{"formula": "In2Al5P3As4", "sg": "R3m", "xc": "vdW-DF3-opt2", "remark": "doubtful: it includes the strain energy of another functional's geometry", "E_form [eV/atom]": -0.4}
{"formula": "SiGe3", "sg": "I-42d", "xc": "r²SCAN", "max. Γ phonon freq. (computed cell) [1/cm]": 399.7}
{"formula": "rhombohedral BiFeO3", "sg": "R3c", "case": "-1% biaxial strain in the (10-10) plane", "xc": "GGA-PBEsol", "wavenumber of the lowest-lying optical phonon at the Brillouin zone centre (negative if imaginary) [1/cm]": 90.05}
{"formula": "TiHf4", "sg": "R-3m", "xc": "MACE-MPA-0 (machine-learned potential)", "remark": "without LO-TO splitting", "highest phonon wavenumber at q = 0 (without LO–TO splitting) [1/cm]": 104}
{"formula": "YScCu", "sg": "I4mm", "case": "in the unit cell of YScAg", "xc": "HSEsol", "electronic DOS in a window of about ±0.2 eV centered on the Fermi energy [states/eV per atom]": 0.598, "near-EF spin polarization [%]": -7.83, "maximum local spin moment [μB]": 0.068}
{"formula": "Zn3CdSe4", "sg": "Amm2", "xc": "GGA-PBEsol", "cell volume per atom [Å³ per atom]": 25}
{"formula": "GaSb2O4Br", "sg": "P4/mmm", "xc": "MACE-MPA-0 (machine-learned potential)", "cell volume per atom [Å³ per atom]": 15}
{"formula": "Ag3NbSe4", "sg": "P-43m", "xc": "GGA-PBEsol", "elastic stiffness constant C44 [GPa]": 8.49, "νH": 0.294, "longitudinal acoustic velocity (polycrystalline average) [km/s]": 2.824, "aggregate shear-wave velocity VS [km/s]": 1.527, "Debye temperature ΘD from the average sound velocity [K]": 166.8}